DFT results

compound & space group & case & functional & remark & result \\
\hline
Ge$_{3}$Si$_{3}$N$_{8}$ & Imm2 & biaxial ε$_{∥}$ = +0.75%, (100) plane & MACE-MPA-0 (machine-learned potential) & - & strain energy 2.039 meV per atom; average in-plane normal stress (+ tensile, − compressive) 4.598 GPa \\
orthorhombic BaTiO$_{3}$ & - & biaxial ε$_{∥}$ = -3%, (010) plane & GGA-PBE & - & strain energy 24.28 meV per atom; average in-plane normal stress (+ tensile, − compressive) -9.995 GPa \\
α-NaCoO$_{2}$ & - & +1% uniaxial strain parallel to [1$\bar{1}$00] & PET-MAD-S 1.6+D3(BJ) (machine-learned potential) & - & strain energy 0.781 meV per atom; uniaxial stress (+ tensile, − compressive) 2.818 GPa \\
Ti$_{3}$TaAl$_{8}$ & Imm2 & biaxial ε$_{∥}$ = +2%, (010) plane & PET-OMat-S (machine-learned potential) & - & strain energy 7.219 meV per atom; average in-plane normal stress (+ tensile, − compressive) 3.522 GPa \\
SnPbSe$_{2}$ & R$\bar{3}$m & biaxial ε$_{∥}$ = -2.4%, (10$\bar{1}$0) plane & GGA-PBE & - & strain energy 8.813 meV per atom; average in-plane normal stress (+ tensile, − compressive) -2.109 GPa \\
1T-PtS2 & P-3m1 & -1.2% biaxial strain in the (0001) plane & GFN1-xTB (tight binding) & - & strain energy 0.339 meV per atom; average in-plane normal stress (+ tensile, − compressive) -0.138 GPa \\
Hf3ZrSe7Te & - & sheet, +4.8% biaxial strain in its plane & GGA-PBEsol & - & strain energy 39.49 meV per atom; mean in-plane 2D stress (positive = tensile) 3.107 N/m \\
In2AlPSb2 & Cm & +0.8% biaxial strain in the (001) plane & GGA-PBE & - & strain energy 0.941 meV per atom; average in-plane normal stress (+ tensile, − compressive) 0.620 GPa \\
InGaN$_{2}$ & P$\bar{4}$m2 & +3% uniaxial strain parallel to [110] & PBE+D4 & - & strain energy 4.273 meV per atom; uniaxial stress (+ tensile, − compressive) 3.651 GPa \\
YSc$_{2}$N$_{3}$ & Cmcm & -2.25% uniaxial strain parallel to [010] & PET-OMat-S (machine-learned potential) & - & strain energy 2.211 meV per atom; uniaxial stress (+ tensile, − compressive) -1.888 GPa \\
NiCu & C2/m & +2.4% shear strain between [001] and [010] & MACE-MPA-0 (machine-learned potential) & - & strain energy 1.601 meV per atom; shear component of the stress tensor 1.876 GPa \\
Hf$_{3}$TaTi$_{2}$N$_{6}$ & C2/m & -4.5% equibiaxial strain in (001), other strain components zero & PET-OMAD-S (machine-learned potential) & - & strain energy 102.9 meV per atom; average in-plane normal stress (+ tensile, − compressive) -38.48 GPa \\
W$_{2}$MoO$_{9}$ & P$\bar{3}$m1 & biaxial ε$_{∥}$ = -0.75%, (0001) plane & PET-MAD-S 1.6 (machine-learned potential) & - & strain energy 1.384 meV per atom; average in-plane normal stress (+ tensile, − compressive) -2.121 GPa \\
InAl$_{2}$PAs$_{2}$ & Imm2 & biaxial ε$_{∥}$ = +2.4%, (010) plane & PET-MAD-S 1.6 (machine-learned potential) & - & strain energy 11.65 meV per atom; average in-plane normal stress (+ tensile, − compressive) 3.197 GPa \\
KAgO & I4/mmm & sheared by +1.5% between the [110] and [001] axes & GGA-PBEsol & - & strain energy 0.134 meV per atom; shear component of the stress tensor 0.132 GPa \\
SiO$_{2}$ & P6$_{4}$22 & biaxial ε$_{∥}$ = -2.4%, (11$\bar{2}$0) plane & Vashishta (force field) & - & strain energy 4.758 meV per atom; average in-plane normal stress (+ tensile, − compressive) -2.419 GPa \\
GeSi$_{3}$O$_{8}$ & C2 & biaxial ε$_{∥}$ = -1%, (001) plane & MACE-MPA-0 (machine-learned potential) & - & strain energy 0.538 meV per atom; average in-plane normal stress (+ tensile, − compressive) -0.547 GPa \\
ScMg$_{2}$Se$_{3}$F & P$\bar{6}$m2 & biaxial ε$_{∥}$ = -3%, (0001) plane & WC & - & strain energy 20.28 meV per atom; average in-plane normal stress (+ tensile, − compressive) -6.191 GPa \\
Ba2FeNbO6 & P4/mmm & +1.5% biaxial strain in the (001) plane & CHGNet 0.3.0 (machine-learned potential) & - & strain energy 4.837 meV per atom; average in-plane normal stress (+ tensile, − compressive) 3.628 GPa \\
Mn2GaAlGe2 & P4mm & -2.4% biaxial strain in the (110) plane & r²SCAN & doubtful: it includes the strain energy of another functional's geometry & strain energy 36.95 meV per atom \\
Cu$_{2}$BiSb & P$\bar{6}$m2 & -3% equibiaxial strain in (0001), other strain components zero & PET-OMAD-S (machine-learned potential) & - & strain energy 22.49 meV per atom; average in-plane normal stress (+ tensile, − compressive) -6.613 GPa \\
Ti$_{3}$SnSe$_{8}$ & - & freestanding sheet, +2% equibiaxial in-plane strain & GGA-PBE & - & strain energy 6.389 meV per atom; mean in-plane 2D stress (positive = tensile) 1.319 N/m \\
HfNb$_{4}$C$_{2}$N$_{3}$ & R3m & biaxial ε$_{∥}$ = -0.8%, (0001) plane & PET-OMat-S (machine-learned potential) & - & strain energy 1.686 meV per atom; average in-plane normal stress (+ tensile, − compressive) -2.870 GPa \\
HfZr$_{2}$N$_{3}$ & P2/m & biaxial ε$_{∥}$ = -1.5%, (001) plane & SevenNet-0 (machine-learned potential) & - & strain energy 5.764 meV per atom; average in-plane normal stress (+ tensile, − compressive) -5.154 GPa \\
SnPSe$_{3}$ & P2$_{1}$/c & -3% uniaxial strain parallel to [100] & GGA-PBE & - & strain energy 3.168 meV per atom; uniaxial stress (+ tensile, − compressive) -1.222 GPa \\
24R-SiC & - & +1.5% uniaxial strain parallel to [0001] & PET-MAD-S 1.6 (machine-learned potential) & - & strain energy 3.368 meV per atom; uniaxial stress (+ tensile, − compressive) 7.067 GPa \\
Ga$_{2}$PAs & P3m1 & biaxial ε$_{∥}$ = -3%, (10$\bar{1}$0) plane & r2SCAN+D3(BJ) & - & strain energy 24.08 meV per atom; average in-plane normal stress (+ tensile, − compressive) -6.125 GPa \\
B20 CoSi & P2$_{1}$3 & -1% uniaxial strain parallel to [001] & GGA-PBEsol & - & strain energy 1.142 meV per atom; uniaxial stress (+ tensile, − compressive) -3.299 GPa \\
TiSiO4 & P63mc & -0.5% biaxial strain in the (0001) plane & GGA-PBE & - & strain energy 0.470 meV per atom; average in-plane normal stress (+ tensile, − compressive) -0.706 GPa \\
Sn2GeSiO8 & C2 & +3% uniaxial strain along [100] & MACE-MPA-0 (machine-learned potential) & - & strain energy 1.311 meV per atom; uniaxial stress (+ tensile, − compressive) 0.798 GPa \\
Ba$_{2}$SnPbO$_{6}$ & Fm$\bar{3}$m & biaxial ε$_{∥}$ = +1%, (001) plane & GGA-PBE & - & strain energy 2.048 meV per atom; average in-plane normal stress (+ tensile, − compressive) 2.356 GPa \\
NiAuSn$_{8}$ & C222 & +2% equibiaxial strain in (001), other strain components zero & r²SCAN & doubtful & strain energy 8.528 meV per atom \\